DFT results

[HSE] SrMg₂Ir₄Si₄ (space group I4̄2m, #121), neutral vacancy on the Mg sublattice, supercell size: 33 atoms, reference: pure elements (remark: doubtful: it includes the strain energy of another functional's geometry): defect formation enthalpy ΔHf = 2.22 eV
[GGA-PBEsol] NbNi₄Al₅ (space group P4/mmm, #123), neutral vacancy on the Al sublattice (site 3 of 3), supercell size: 40 atoms, reference: pure elements: defect formation enthalpy ΔHf = 2.81 eV
[r²SCAN] LaSc₂NO₂ (space group P3̄m1, #164), neutral C interstitial defect, supercell size: 54 atoms, reference: pure elements: defect formation enthalpy ΔHf = 3.86 eV
[r²SCAN] Ti₃NbPt₁₂ (space group P4/mmm, #123), neutral Pt-on-Ti antisite (site 1 of 2), supercell size: 32 atoms, reference: pure elements (remark: doubtful): defect formation enthalpy ΔHf = 2.77 eV
[GGA-PBEsol] NaMnBi (space group P4/nmm, #129), neutral vacancy on the Bi sublattice, supercell size: 24 atoms, reference: pure elements: defect formation enthalpy ΔHf = 2.36 eV
[SOGGA11] W₅CrN₆ (space group P3m1, #156), neutral vacancy on the W sublattice (site 5 of 5), supercell size: 48 atoms, reference: pure elements (remark: doubtful: it includes the strain energy of another functional's geometry): defect formation enthalpy ΔHf = 2.37 eV
[GGA-PBEsol] Cd₂HgSeTe₂ (space group Cm, #8), neutral Cd-on-Hg antisite, supercell size: 36 atoms, reference: pure elements: defect formation enthalpy ΔHf = -0.56 eV
[r²SCAN+rVV10] La₃Rh₂CuIn₃ (space group P31m, #157), neutral In-on-La antisite, supercell size: 27 atoms, reference: pure elements (remark: doubtful: it includes the strain energy of another functional's geometry): defect formation enthalpy ΔHf = 1.71 eV
[optB88-vdW] ZrTi2Sn2S10 (space group P3m1), neutral O interstitial, 45-atom cell, from the pure elements (remark: doubtful: it includes the strain energy of another functional's geometry): defect formation enthalpy ΔHf = -1.26 eV
[HSE] Cu₂Ge (space group P4/nmm, #129), neutral vacancy on the Cu sublattice (12-fold site), supercell of 24 atoms, under copper-rich conditions (remark: doubtful: it includes the strain energy of another functional's geometry): defect formation enthalpy ΔHf = 0.74 eV
[PET-OMat-S (machine-learned potential)] Mg₂Pb₅Se₇ (space group P1̄, #2), neutral vacancy on the Se sublattice (site 4 of 4), supercell size: 28 atoms, reference: pure elements: defect formation enthalpy ΔHf = 2.45 eV
[PET-MAD-S 1.6 (machine-learned potential)] Ba4Sb3 (space group I-43d), neutral Ba vacancy, 28-atom cell, Ba-rich: defect formation enthalpy ΔHf = 4.51 eV
[HSE] ordered SrPd₂P₁.₅Sb₀.₅ (space group P4̄m2, #115), neutral H interstitial defect, supercell size: 30 atoms, reference: pure elements (remark: doubtful: it includes the strain energy of another functional's geometry): defect formation enthalpy ΔHf = 0.23 eV
[r²SCAN+D3(BJ)-ATM] Mg2Pd3Cu3 (space group Pmmm), neutral Mg-on-Cu antisite (next to 4 Cu, 4 Mg and 4 Pd), 32-atom cell, from the pure elements: defect formation enthalpy ΔHf = -0.25 eV
[r²SCAN] Ca₃MgIn₁₂ (space group P4/mmm, #123), neutral Mg-on-Ca antisite (site 1 of 2), supercell size: 32 atoms, reference: pure elements: defect formation enthalpy ΔHf = 1.53 eV
[r²SCAN] Mg₃NbCo₈ (space group P3m1, #156), neutral Co-on-Mg antisite (next to 12 Co, 3 Mg and 1 Nb), supercell size: 36 atoms, reference: pure elements: defect formation enthalpy ΔHf = 0.49 eV